gas-phase dissociation Ru(allyl)Br(CO)2⁺ → Ru(allyl)Br(CO) + CO⁺ | ωB97M-V//ωB97X-D3(BJ) (remark: not checked against measurements) | dissociation energy at 0 K 7.28 eV
3C-SiC in F-43m, In on C's site | r²SCAN (remark: this charge state isn't settled) | Bader charge on In for defect charge state q = +3 0.07 e | Bader charge on In for defect charge state q = +2 -0.13 e | Bader charge on In for defect charge state q = +1 -0.29 e
isolated O⁰–Ne⁰ atom pair, lowest-energy electronic solution found | scalar-relativistic r2SCAN | HOMO level at 0.7 Å separation -2.23 eV | HOMO level at 0.8 Å separation -3.36 eV | HOMO level at 0.9 Å separation -4.43 eV | HOMO level at 1 Å separation -5.27 eV | HOMO level at 1.1 Å separation -5.92 eV | HOMO level at 1.2 Å separation -6.42 eV
amorphous InGaZnO4 (cooled at 270 K/ps), O atom (neighbours Zn at 1.91 Å (which has 3 O), Zn at 1.93 Å (4 O), Zn at 2.07 Å (4 O), In at 2.24 Å (5 O); 2.7 Å from the defect) at an O vacancy (charge +1; the missing O was bonded to 2 In, 1 Ga and 1 Zn; nearest metals Ga at 1.9 Å, Zn at 2.0 Å, In at 2.2 Å, In at 2.3 Å and Ga at 3.7 Å) | r²SCAN (remark: a learned potential made the glass; it may ionize in a larger cell; this form is never the stable one in HSE06) | s-projected atomic spin population (PAW sphere) 0.007 electrons | p spin population ρp inside the atom's PAW sphere 0.023 electrons
a-SiO2 (4.1 OH/nm²), etch step (*O)3Si(OH) + HCOOH(g) → (*O)2Si(OCHO)(OH) + *OH (HCOOH breaking the Si-O back bond), scission of the 1.62 Å bond at the Si with starting Si-O bonds of 1.59, 1.62, 1.64 and 1.65 Å, in-plane cell area 1.45 nm² | HSE06-D3(BJ)//r2SCAN+rVV10 (remark: one patch of a glass that a learned potential made; one site of one small amorphous model; the surface is metastable, as it has a lower form) | theoretical thin-slab energy gap before the reaction step, taking surface states into account 7.32 eV | HOMO level of the slab before the etch step (E_vac = 0) -9.09 eV | position of the slab's lowest empty level prior to reaction, with the vacuum level set to zero -1.78 eV | theoretical thin-slab energy gap with the products still on the surface, taking surface states into account 7.23 eV
SiO2 on Si(001) under 1.5% biaxial tension, model's 87 Si atoms bonded to four Si in the Si in a stack | PBEsol on HSE06 geometries (remark: atoms' shifts narrowly missed their lab check; one small model of the interface; the frozen core made Si's shifts 12% too large in test molecules) | ⟨ΔEB⟩ of Si 2p (initial state, zero at the mean line inside the Si) -0.04 eV | lowest initial-state shift ΔEB of the Si 2p level relative to its mean in the interior of the silicon -0.46 eV | maximum initial-state contribution to the Si 2p binding-energy shift relative to the average line in the Si interior 0.22 eV
bond-breaking attack by aqueous HF, with HCl present, on the Si–O bond of the low-k SiOCH model cluster Si(CH3)(OH)2–OSiH3, 3 extra explicit H2O, [preassociated etchant] = 1 M, associative mechanism | ωB97M-V/SMD//B3LYP-D4 (remark: this method missed its lab check) | ΔG‡(25 °C, largest rise from reactants or any earlier minimum) 57.8 kJ/mol | base-10 logarithm of the per-bond Eyring rate in s⁻¹ at 25 °C and a pre-associated etchant concentration of 1 mol L⁻¹ 2.7
Al3Hf in I4/mmm, tetragonal, antisite disorder, D0₂₂-type, Bragg-Williams order parameter 0.75, ordered: 1, random: 0 | PBEsol | minimum interatomic distance r_min for Hf-Hf pairs 2.89 Å | minimum interatomic distance r_min for Hf-Al pairs 2.70 Å | minimum interatomic distance r_min for Al-Al pairs 2.59 Å
surface reaction AlCl(ads) → Al(ads) + Cl(ads) on Al/Co-terminated CoAl(110) | rev-vdW-DF2 (remark: this method missed its lab check) | reaction barrier measured from the adsorbed reactant 0.98 eV | ETS − E(gas-phase reactant) -2.02 eV
the reaction NH* + O* → OH* + N* on Si-terminated CoSi2(111) precovered with 16.1 Si per nm², 1.12 nm² cell | r2SCAN+rVV10//rev-vdW-DF2 (remark: the same calculation in rev-vdW-DF2 missed its lab check on clean surfaces' barriers; the surface itself rearranges) | reverse reaction barrier with respect to separately adsorbed products 0.80 eV
CH3C(CH2)CH3(ads) → CH3C(CH2)CH2(ads) + H(ads) on NiAl(110) with mixed Al/Ni termination | RPBE//rev-vdW-DF2 (remark: not checked against measurements) | surface reaction energy ΔE, each adsorbate in its own cell 0.59 eV
TS1 (Hf(OH)3-OHf(OH)3 + NH3, Hf–O cleavage, HfO2 cluster model, aq.), 3 further explicit waters, etchant at 1 mol/L, a path on which the metal first binds the new group; at this point: Hf-N forms | ωB97M-V/SMD//B3LYP-D4 | WBI(Hf–O_leaving) 0.44 | IAO atomic charge at the Hf centre 1.76 e | partial charge on the leaving oxygen from intrinsic atomic orbital analysis -0.83 e | Wiberg bond index of the forming Hf–N bond 0.09
gaseous SeMe2, name: dimethylselenium | ωB97M-V//ωB97X-D3(BJ) | positive-ion energy change on relaxing from the neutral's geometry -0.04 eV
S in place of one Si atom in the top plane of the Si-terminated tetragonal MoSi2(112) surface, S relaxes off the site | RPBE on rescaled rev-vdW-DF2 geometries (remark: the same calculation in rev-vdW-DF2 missed its lab check on pure metals) | E_f(S_Si) referenced to H2S(g) − H2(g) and solid Si -0.23 eV | ΔE_seg (this site minus the equivalent site at 4.4 Å depth) -1.66 eV
beta-Si3N4 (0001) with 6.0 OH and 6.0 NH groups per nm², tricarbonyl(cycloheptatriene)molybdenum adsorbed, supercell area of 1.50 nm² | transition-state theory on HSE06-D3(BJ)//r2SCAN+rVV10 (remark: not checked against measurements; the slab has a lower form) | kB T² d ln k_des/dT for molecular desorption at 250 °C 0.71 eV | decadic logarithm of the molecular desorption rate constant in s⁻¹ at 150 °C 9.6 | decadic logarithm of the molecular desorption rate constant in s⁻¹ at 250 °C 11.3 | decadic logarithm of the molecular desorption rate constant in s⁻¹ at 350 °C 12.3 | decadic logarithm of the molecular desorption rate constant in s⁻¹ at 450 °C 13.1
a-Al2O3 (7.2 OH/nm²), reaction O-H* + MoO2Cl2 → O-MoO2Cl* + HCl at a full inhibitor layer of methanethiol (bound by MeSH + OH* → CH3S* + H2O; 4.5 per nm²), less one molecule per cell,, supercell area of 1.11 nm² | rev-vdW-DF2//r2SCAN+rVV10 (remark: not checked against measurements; one patch of a glass that a learned potential made; the separated products may be too high; the slab has a lower form) | ΔE, separated reactants → separated products -0.20 eV
clean Pd(111) surface, C atom (in C2H6N; bonded to 3 H and N; one of 2 alike) of the adsorbed product of the step SiMe3(NMe2) → SiMe3* + NMe2*, coverage 0.95 × 10¹⁴ cm⁻² | RPBE ΔSCF on r2SCAN+rVV10 geometries (remark: not checked against measurements; the product may have lower forms) | C 1s BE shift from C attached to 3 H and one N in TMSDMA vapor, after addition of the adsorbate-free substrate's work function -1.15 eV
Ni in place of one Ru atom 0.2 Å below the Ru/Si-terminated CsCl-type RuSi(110) surface | rev-vdW-DF2 | height h of Ni above the top atoms of the bare surface -0.25 Å | shift of Ni from its lattice site 0.08 Å | r(Ni–nearest Si) 2.39 Å | r(Ni–nearest Ru) 2.80 Å | Bader charge on Ni -0.23 e | maximum host-atom displacement Δr_max 0.05 Å
SnO2 (P42/mnm) with Si on 6.25% of the Sn sites (1.7×10²¹ cm⁻³), periodic array of neutral dopants, at the undoped r2SCAN lattice, no spin-orbit coupling | TASK on r2SCAN geometries (remark: not checked against measurements) | conduction band velocity normalized to the undoped band's at the level one electron per dopant would reach (corrected for the dopant array's band folding) 0.98 | unfolded conduction-band spectral weight at the Fermi level expected for one electron per dopant 97 % | projection of the conduction band onto Si atoms at the Fermi energy for one electron per dopant atom 1.1 % | projected weight of the undoped conduction band on the atom to be replaced, at the level one electron per dopant would reach 3.3 %
interstitial H near the interface of SiO2 on Si0.5Ge0.5(001) strained to Si, z = 5.6 Å into a-SiO2 (z = 0 at interface 1), nearest bonded atoms 1 O at q = +1 and 1 Si at q = -1 | TASK (remark: one site in one model; its depth differs with its charge; the same calculation in HSE06 missed its lab check) | effective correlation energy U_eff at charge state 0 -1.44 eV
gaseous PtOF, name: fluorooxoplatinum | ωB97M-V//ωB97X-D3(BJ) (remark: a ground state's spin is unsure; spin-contaminated) | Pt 5d AO contribution to the ionized MO (vertical ionization) 55 % | F 2p AO contribution to the ionized MO (vertical ionization) 28 % | O 2p AO contribution to the ionized MO (vertical ionization) 16 % | root-mean-square (RMS) radius of the orbital from which the electron is removed in vertical ionization 1.4 Å
CHNH* dissociation to CNH* + H* on Si-terminated IrSi(011) (cell axes ordered b < a < c) | optB88-vdW//rev-vdW-DF2 (remark: the same calculation in rev-vdW-DF2 missed its lab check) | reaction barrier measured from the adsorbed reactant 1.21 eV
amorphous indium gallium zinc oxide with an atomic ratio of In:Ga:Zn = 4:2:3, O atom (bonded to 1 In and 2 Zn; to 1 In and 3 Zn without the defect; 2.92 Å from the defect) at an O vacancy holding one H (charge +1; as H on metal; the missing O was bonded to 3 In and 1 Zn; nearest metals In at 2.1 Å, In at 2.3 Å, Zn at 2.3 Å, In at 2.4 Å and Zn at 3.2 Å) | r²SCAN (remark: such values missed their lab check; a learned potential made the glass) | ¹⁷O quadrupole coupling C_Q (eQV_zz/h) 4.27 MHz | electric field gradient asymmetry parameter 0.62
polar o-Hf0.5Zr0.5O2 with 6.25% of the cations replaced by Gd and 1.56% of the O sites left vacant as compensation, (001)-oriented film, ε = -3% (biaxial), one Hf15Zr15Gd2O63 special quasirandom structure, monodomain, x1 along the long cell axis, x3 along P referenced to fluorite | LDA (remark: not checked against measurements) | elastic stiffness constant C11 460 GPa | elastic stiffness constant C22 381 GPa | elastic stiffness constant C33 425 GPa | elastic stiffness constant C23 157 GPa | elastic stiffness constant C13 164 GPa | elastic stiffness constant C12 225 GPa